First-principles data

[HSE06 with spin–orbit coupling] Rb6Si2O7 (P2_1/c), hole transport: maximum PF/τ at 600 K = 6.3 ×10¹⁰ W/(m K² s), maximum PF/τ at 900 K = 5.4 ×10¹⁰ W/(m K² s)
[r2SCAN with spin–orbit coupling] indium(II) sulfide (InS) (P-6m2), hole transport: maximum PF/τ at 900 K = 26 ×10¹⁰ W/(m K² s)
[HSE06 with spin–orbit coupling] SrAs2O6 (P-31m), hole transport (remark: The holes are so heavy that they may hop rather than move in bands, which the calculation assumes): maximum PF/τ at 300 K = 26 ×10¹⁰ W/(m K² s), maximum PF/τ at 600 K = 29 ×10¹⁰ W/(m K² s), maximum PF/τ at 900 K = 28 ×10¹⁰ W/(m K² s)
[r2SCAN with spin–orbit coupling] YPtAs (P63/mmc), electrons (remark: The undoped crystal's own electrons and holes change the coefficient by 10 μV/K or more up to 10²¹ per cm³ at 300 K, up to 10²¹ at 600 K and up to 10²¹ at 900 K, and the second set's often at heavier doping and lower temperature too. Those values hang on the overlap, and on giving electrons and holes the same relaxation time. r2SCAN can close a real gap): maximum PF/τ at 300 K = 0.98 ×10¹⁰ W/(m K² s), maximum PF/τ at 600 K = 2.7 ×10¹⁰ W/(m K² s), maximum PF/τ at 900 K = 3.3 ×10¹⁰ W/(m K² s)
[HSE06 with spin–orbit coupling] Ba3GeS5 (Pnma), holes: maximum PF/τ at 900 K = 15 ×10¹⁰ W/(m K² s)
[HSE06 with spin–orbit coupling] Bi4Te3S3 (R3m), hole transport: peak thermoelectric power factor per relaxation time at 300 K for a thermopower magnitude of 100 μV/K or more = 2.6 ×10¹⁰ W/(m K² s), peak thermoelectric power factor per relaxation time at 600 K for a thermopower magnitude of 100 μV/K or more = 4.4 ×10¹⁰ W/(m K² s)
[HSE06 with spin–orbit coupling] 6H-cadmium diiodide (P3m1), hole transport: maximum PF/τ at 300 K = 11 ×10¹⁰ W/(m K² s), maximum PF/τ at 600 K = 27 ×10¹⁰ W/(m K² s), maximum PF/τ at 900 K = 40 ×10¹⁰ W/(m K² s)
[r2SCAN with spin–orbit coupling] Bi4As2S3 (P-3m1), hole transport (remark: The undoped crystal's own electrons and holes change the coefficient by 10 μV/K or more up to 10¹⁹ per cm³ at 300 K, up to 10²⁰ at 600 K and up to 10²⁰ at 900 K, and the second set's often at heavier doping and lower temperature too. Those values hang on the gap, and on giving electrons and holes the same relaxation time. r2SCAN usually makes a gap too narrow. HSE06 gives these bands a gap of 0.10 eV): maximum PF/τ at 300 K = 22 ×10¹⁰ W/(m K² s), maximum PF/τ at 600 K = 52 ×10¹⁰ W/(m K² s), maximum PF/τ at 900 K = 71 ×10¹⁰ W/(m K² s)